First-principles data

Task: estimate the DFT-r2SCAN result for TiMn2O6 in P-31m, #162 (remark: not the ground state; without LO-TO splitting).
Answer: highest Γ-point phonon frequency 765 cm-1

Q: What does DFT-r2SCAN give for M'-yttrium tantalate in P2/c, #13 (+3% shear strain between [010] and [100]) (remark: without LO-TO splitting)?
A: The highest Γ-point phonon frequency is 816 cm-1.
Measurements on unstrained YTaO4 (M' (modified monoclinic), P2/c) find a highest zone-centre phonon of 818 cm⁻¹ (powder, Raman-active modes only, Raman spectroscopy).

Task: estimate the DFT-PBEsol result for In2Ga3BAs6 in Pmm2, #25 (remark: without LO-TO splitting).
Answer: highest Γ-point phonon frequency 524 cm-1

Q: What does vdW-DF2 give for PbHg3S2Te2 in R3m (remark: doubtful: differences from other cells or methods may come from unequal k-meshes, smearings or other settings; without LO-TO splitting)?
A: The highest Γ-point phonon frequency is 193 cm-1.

Task: estimate the GFN1-xTB (tight binding) result for Pb4ZnTeSe4 in I4/m, #87 (remark: without LO-TO splitting).
Answer: highest Γ-point phonon frequency 176 cm-1

Task: estimate the DFT-HSE06 result for BaLaPd2Ga2 in P-3m1, #164 (remark: without LO-TO splitting).
Answer: highest Γ-point phonon frequency 162 cm-1

Q: What does DFT-r2SCAN give for VAu in Pmma (remark: without LO-TO splitting)?
A: The highest Γ-point phonon frequency is 239 cm-1.

Q: What does SevenNet-0 (machine-learned potential) give for Ag2InBO4 in I-4, #82 (remark: without LO-TO splitting)?
A: The highest Γ-point phonon frequency is 797 cm-1.

Q: What does DFT-PBEsol give for Ti3Mg2 in R-3m, #166 (remark: without LO-TO splitting)?
A: The highest Γ-point phonon frequency is 316 cm-1.

Q: What does DFT-HSE06 give for NbRuIrCo in Pmmm, #47 (at 1.5 GPa) (remark: without LO-TO splitting)?
A: The highest Γ-point phonon frequency is 231 cm-1.

Q: What does PET-OMat-S (machine-learned potential) give for CsRbCa2As2 in P4mm, #99 (remark: without LO-TO splitting)?
A: The highest Γ-point phonon frequency is 208 cm-1.

Q: What does DFT-PBEsol give for lithium zinc phosphate (LiZnPO4) in I-4, #82 (remark: without LO-TO splitting)?
A: The highest Γ-point phonon frequency is 996 cm-1.

Q: What does DFT-r2SCAN give for RbVCl6 in C2/m (remark: without LO-TO splitting)?
A: The highest Γ-point phonon frequency is 348 cm-1.

Q: What does DFT (LDA) give for Cs2MgBrClI2 in Immm (remark: without LO-TO splitting)?
A: The highest Γ-point phonon frequency is 212 cm-1.

Task: estimate the MACE-MPA-0 (machine-learned potential) result for Ca2RhAgGa in Imm2, #44 (remark: without LO-TO splitting).
Answer: highest Γ-point phonon frequency 210 cm-1

Q: What does r2SCAN+D4 give for NaBaSF in P4/nmm, #129 (remark: without LO-TO splitting)?
A: The highest Γ-point phonon frequency is 324 cm-1.

Q: What does DFT-PBEsol give for Y4PdZn in P4/mmm, #123 (remark: without LO-TO splitting)?
A: The highest Γ-point phonon frequency is 157 cm-1.

Task: estimate the PET-OMAD-S (machine-learned potential) result for CaLiBi in I4/mmm, #139 (remark: without LO-TO splitting).
Answer: highest Γ-point phonon frequency 289 cm-1

Task: estimate the DFT-PBEsol result for ditungsten boride (W2B) in I4/mcm, #140 (+4.5% uniaxial strain along [100]) (remark: without LO-TO splitting).
Answer: highest Γ-point phonon frequency 574 cm-1

Q: What does DFT-PBEsol give for NbCoGa2 in P4/mmm (-2% uniaxial strain along [100]) (remark: without LO-TO splitting)?
A: The highest Γ-point phonon frequency is 257 cm-1.

Q: What does DFT-r2SCAN give for In3Ga2P2Sb3 in R3m (+1% uniaxial strain along [0001], other dimensions held) (remark: without LO-TO splitting)?
A: The highest Γ-point phonon frequency is 314 cm-1.

Q: What does DFT-HSE06 give for BaRh2Sb2 in I4/mmm (remark: without LO-TO splitting)?
A: The highest Γ-point phonon frequency is 228 cm-1.

Task: estimate the PBEsol+SOC result for KIrS2 in R3m, #160 (-1.5% uniaxial strain along [0001]) (remark: without LO-TO splitting).
Answer: highest Γ-point phonon frequency 343 cm-1

Task: estimate the DFT-r2SCAN result for epsilon-dititanium nitride (+0.75% uniaxial strain along [110]) (remark: without LO-TO splitting).
Answer: highest Γ-point phonon frequency 641 cm-1

Q: What does PET-OMat-S (machine-learned potential) give for Sc2CuZn3 in R-3m, #166 (remark: without LO-TO splitting)?
A: The highest Γ-point phonon frequency is 255 cm-1.

Task: estimate the DFT-PBEsol result for Pt7Al in Fm-3m, #225 (remark: without LO-TO splitting).
Answer: highest Γ-point phonon frequency 214 cm-1

Q: What does Stillinger-Weber (force field) give for CdHgS2 in P-4m2 (at 2 GPa) (remark: without LO-TO splitting)?
A: The highest Γ-point phonon frequency is 386 cm-1.

Q: What does DFT-PBEsol give for CaTiN2 in I-42d (remark: without LO-TO splitting)?
A: The highest Γ-point phonon frequency is 797 cm-1.

Task: estimate the DFT-HSE06 result for Rb2NaCaF6 in Fm-3m, #225 (remark: without LO-TO splitting).
Answer: highest Γ-point phonon frequency 394 cm-1

Task: estimate the DFT-PBEsol result for BaZnGa2Al in I-4m2, #119 (-1% uniaxial strain along [001]) (remark: without LO-TO splitting).
Answer: highest Γ-point phonon frequency 253 cm-1

Q: What does MACE-MPA-0 (machine-learned potential) give for Sr2NiCuSb2 in P-6m2, #187 (+2.4% biaxial strain in the (0001) plane, other dimensions held) (remark: without LO-TO splitting)?
A: The highest Γ-point phonon frequency is 150 cm-1.

Q: What does DFT-PBEsol give for YZr2N3 in I4/mmm, #139 (+0.5% biaxial strain in the (001) plane) (remark: without LO-TO splitting)?
A: The highest Γ-point phonon frequency is 515 cm-1.